{"formula": "Mn2Fe5Co", "sg": "I4/mmm", "xc": "optPBE-vdW", "density of states within about 0.4 eV of the Fermi level [states/eV per atom]": 1.259, "spin polarisation near the Fermi level [%]": 30.05, "largest spin moment on one atom [μB]": 2.291}
{"formula": "Ba3ZrTa2O9", "sg": "P4/mmm", "case": "neutral O vacancy (site 3 of 4), 30-atom cell, from the pure elements", "xc": "r²SCAN", "defect formation energy [eV]": 7.14}
{"formula": "(100) GaIn5Sb6 surface", "sg": "C2, #5", "case": "20.5 Å film", "xc": "HISS+SOC", "ionization potential [eV]": 4.82}
{"formula": "CaMnFeSi2", "sg": "I-4m2", "case": "(100) surface, 3.8 Å film", "xc": "HSE06", "remark": "doubtful", "net moment [μB per atom]": 1.24}
{"formula": "(10-10) LiSbF6 surface", "sg": "R-3, #148", "case": "4.5 Å film", "xc": "MGGAC", "electron affinity [eV]": 6.63}
{"formula": "Cu2Co3", "sg": "Cm, #8", "case": "neutral interstitial nitrogen atom (N_i), 30-atom cell, Cu-rich", "xc": "r2SCAN+rVV10", "remark": "doubtful: it includes the strain energy of another functional's geometry", "defect formation energy [eV]": 0.52}
{"formula": "TlCaTeI", "case": "nanosheet", "xc": "r2SCAN+D3(BJ)", "remark": "doubtful", "ionization potential [eV]": 6.27}
{"formula": "B2 IrSc", "case": "neutral iridium vacancy (V_Ir), 32-atom cell, Ir-rich", "xc": "r²SCAN", "defect formation energy [eV]": 2.07}
{"formula": "Cu2SiTe4", "sg": "I-42m, #121", "case": "neutral copper vacancy (V_Cu), 35-atom cell", "xc": "r2SCAN+SOC", "density of states within about 0.4 eV of the Fermi level [states/eV per atom]": 0.623}
{"formula": "YScAuAg", "sg": "F-43m", "xc": "PBEsol", "density of states within about 0.2 eV of the Fermi level [states/eV per atom]": 0.740, "mean Fermi velocity [10⁵ m/s]": 3.949, "shear modulus (Hill average) [GPa]": 24.59, "Young's modulus (Hill average) [GPa]": 67.88, "elastic constant C11 [GPa]": 125.1, "elastic constant C12 [GPa]": 78.73}
{"formula": "(010) MgLiCl2Br surface", "sg": "P21/m, #11", "case": "11.3 Å film", "xc": "rVV10", "ionization potential [eV]": 7.13}
{"formula": "Hf2N2Se", "sg": "Immm", "case": "(010) surface, 12.3 Å film", "xc": "PET-MAD-S 1.6 (machine-learned potential)", "surface energy [J/m²]": 1.04}
{"formula": "Zn2MgSSe2", "sg": "Cm, #8", "xc": "SevenNet-l3i5 (machine-learned potential)", "bulk modulus [GPa]": 56}
{"formula": "SrSn2Ge2", "sg": "P-3m1", "xc": "r2SCAN+rVV10", "remark": "doubtful: it includes the strain energy of another functional's geometry", "energy of formation [eV per atom]": -0.28}
{"formula": "GaIn4Hf2", "sg": "P4/mbm, #127", "xc": "revTPSS", "reflectance at 589 nm [%]": 54.74, "refractive index at 589 nm": 3.476, "extinction coefficient at 589 nm": 3.269, "refractive index at 193 nm": 0.888, "extinction coefficient at 193 nm": 2.570}
{"formula": "TiSi2-type Al2Ru", "case": "copper at the ruthenium position (Cu_Ru), 1 in 8", "xc": "HSE06", "remark": "doubtful: it includes the strain energy of another functional's geometry", "substitution energy [eV]": 3.59}
{"formula": "Cd2SeS", "sg": "P3m1", "xc": "PET-OMAD-S+D3(BJ) (machine-learned potential)", "volume [Å³ per atom]": 25.6}
{"formula": "In4AlN5", "sg": "I-4m2", "case": "(100) surface, 6.9 Å film", "xc": "HSE06", "remark": "doubtful: the cells may differ in a second way, such as a distortion that only some of them made, so their differences needn't come from the stated change", "electron affinity [eV]": 4.32}
{"formula": "HfTiSe4", "sg": "Imma", "case": "(110) surface, 7.7 Å film", "xc": "r²SCAN", "ionization potential [eV]": 5.63}
{"formula": "CrWV3", "sg": "C2/m, #12", "xc": "PET-OMat-S (machine-learned potential)", "shear modulus (Hill average) [GPa]": 49.22, "Young's modulus (Hill average) [GPa]": 136.9, "Poisson's ratio (Hill average)": 0.391, "longitudinal speed of sound in a polycrystal [km/s]": 5.372, "transverse speed of sound in a polycrystal [km/s]": 2.275, "elastic Debye temperature [K]": 321.0}
{"formula": "Ta3NbW4", "sg": "Pmmm", "xc": "LDA", "density of states within about 0.4 eV of the Fermi level [states/eV per atom]": 0.692}
{"formula": "(11-20) ZnCuIrSr surface", "sg": "R3m, #160", "case": "6.4 Å film", "xc": "r²SCAN", "work function [eV]": 3.53}
{"formula": "(11-20) ZnMn2C surface", "sg": "R3m, #160", "case": "7.0 Å film", "xc": "PBEsol", "mean distance to the nearest neighbour [Å]": 2.043, "distance between the film's outermost nuclei [Å]": 5.669, "shortest distance between two atoms [Å]": 1.849}
{"formula": "Al5Sb3Se3", "sg": "Pmm2, #25", "xc": "r²SCAN", "lattice constant a [Å]": 4.169, "lattice constant b [Å]": 12.47, "lattice constant c [Å]": 6.024, "density [g/cm³]": 3.908, "mean distance to the nearest neighbour [Å]": 2.472, "mean distance from Al to its 4 nearest neighbours [Å]": 2.567}